{"compound": "UReB3", "space_group": "P63/mmc", "system": "+2.4% uniaxial strain along [11-20]", "method": "optB86b-vdW", "calculated band gap [eV]": 0.0}
{"compound": "Cd2FeHgTe4", "space_group": "Pmm2", "system": "+2.25% [010] uniaxial strain", "method": "r²SCAN", "calculated band gap [eV]": 0.6}
{"compound": "TaGe2 (tantalum digermanide)", "space_group": "Pnma", "method": "HSE12", "calculated band gap [eV]": 0.0, "measured": "TaGe2 (C40, P6222): band gap 0 eV (a metal, no gap)"}
{"compound": "Na2TlInBr4", "space_group": "Imma", "method": "OFR2", "calculated band gap [eV]": 2.5}